DFT results

alpha-quartz SiO2 (P3221); DFT (r2SCAN); relative permittivity εr (electronic contribution, averaged over directions) 2.383; orientationally averaged refractive index in the long-wavelength limit 1.544; ne − no 0.009; vs experimental value: electronic permittivity = 2.4 (α-quartz), refractive index = 1.5442 (α-quartz, at 589.2 nm), size of the birefringence = 0.009 (quartz, amethyst quartz)
ZrAgGa₂ (P4/mmm); DFT (PBEsol); cell volume per atom 17.1 A^3/atom
BeZn₂S₃ (Imm2); DFT (LDA); computed lowest direct band-gap energy E_dir 2.942 eV
RbMgCsF₄ (I4mm); TASK; mh* (harmonic average over directions) 2.223 m0
TaTi₂C₃ (P4/nmm); DFT (r2SCAN); formation energy from the elements -0.98 eV atom⁻¹
Na₄HF₃ (Pm3̄m); HSE06+BSE; binding energy of the lowest zero-momentum exciton 1.623 eV; EX (lowest bright state) 5.307 eV; n at 589 nm including e–h interaction 1.549
ordered Cd₀.₅Zn₀.₅Te (Pmc2₁); DFT (PBEsol) (remark: doubtful); relative permittivity εr (electronic contribution, averaged over directions) 8.757; orientationally averaged refractive index in the long-wavelength limit 2.959
Mg2ScWSO5 (P1); DFT (PBEsol); N(E) within ~0.4 eV of EF 0.445 states/eV per atom; VRH shear modulus G 56.50 GPa; Hill Young's modulus EH 149.6 GPa; highest Gamma-point phonon wavenumber of the calculated cell 708.5 cm-1; ΔE_mix vs. R3 Mg₂ScWO₆ and R3 Mg₂ScWS₆ 70.39 meV per atom; VRH Poisson's ratio 0.324
Mg₂SnGeAs₂P₂ (C2); SCAN+rVV10; formation energy from the elements -0.35 eV atom⁻¹
Zr3ZnIn2 (P4/mmm); DFT (r2SCAN); N(E) within ~0.4 eV of EF 0.682 states/eV per atom
ordered Sn₀.₄Si₀.₂Ge₀.₄ (R3m); optB88-vdW; N(E) within ~0.4 eV of EF 0.061 states/eV per atom
TaRuRhAl (I-4m2); hybrid DFT (HSE06); computed band gap 0.00 eV
Y₃LuGa₃B (Cm); MACE-MPA-0 (machine-learned potential); Debye temperature from elastic wave velocities 278.0 K
NbMo3Se8 (P-6m2); DFT (LDA) (remark: doubtful: it includes the strain energy of another functional's geometry); formation energy from the elements -0.76 eV atom⁻¹
Al₄NAs₂P (I4̄); DFT (r2SCAN); mass per unit volume 3.428 g cm⁻³; average nearest-neighbor distance ⟨dNN⟩ 2.127 angstrom; unit-cell edge length a 5.308 angstrom; lattice parameter c 10.41 angstrom; average distance from the P site to its 4 nearest neighbors 2.352 angstrom
Au₄Ni₃ (I4/mmm); DFT (PBEsol) (remark: without LO-TO splitting); highest optical phonon frequency at Γ 243 cm-1